Simulation summary

Q: What does B2GP-PLYP-D3(BJ)//ωB97X-D3(BJ) give for electron-impact ion-pair formation from gas-phase IrCl(CO) producing IrCl⁻ and CO⁺ (remark: not checked against measurements; a ground state's spin is unsure)?
A: The 0 K thermochemical threshold energy is 14.88 eV.

Q: What does B2GP-PLYP-D3(BJ)//ωB97X-D3(BJ) give for the gas-phase ion-pair formation e⁻ + Ga(OEt) → Ga⁺ + OEt⁻ + e⁻ (remark: not checked against measurements)?
A: The 0 K thermochemical threshold energy is 8.48 eV.

Q: What does B2GP-PLYP-D3(BJ)//ωB97X-D3(BJ) give for the gas-phase dissociative ionization e⁻ + MoCpH(CO) → MoCpH + CO⁺ + 2 e⁻ (remark: not checked against measurements; a ground state's spin is unsure)?
A: The 0 K thermochemical threshold energy is 16.06 eV.

Q: What does ωB97M-V//ωB97X-D3(BJ) give for the gas-phase dissociative electron attachment e⁻ + SiCl3(NMe2) → SiCl3⁻ + NMe2 (remark: not checked against measurements)?
A: The 0 K thermochemical threshold energy is 1.19 eV.